* ordered Hf$_{0.5}$Zr$_{0.25}$Ti$_{0.25}$Ir$_{2}$Zn in Imm2: r2SCAN mean distance from Zr to its 8 nearest neighbours 2.755 Å